Computed values

[rev-vdW-DF2//r2SCAN+rVV10] (101)-oriented alpha-cristobalite SiO₂ with a silanol number of 4.9 OH/nm2 (all single silanols), reaction O-Ti(C5H5)(NMe2)2* + H2O → O-Ti(C5H5)(NMe2)(OH)* + HNMe2 (co-reactant's ligand exchange; following O-H* + TiCp(NMe2)3 → O-Ti(C5H5)(NMe2)2* + HNMe2; the grafted Ti is bonded to one O of the surface), 1.63 nm² cell (remark: r2SCAN+rVV10 missed its lab check on barriers; a higher saddle may lie on the way; a lower path may exist): activation barrier (from the adsorbed state) = 0.90 eV, transition-state energy (relative to the separated reactants) = 0.18 eV, reverse barrier (from the adsorbed products) = 0.59 eV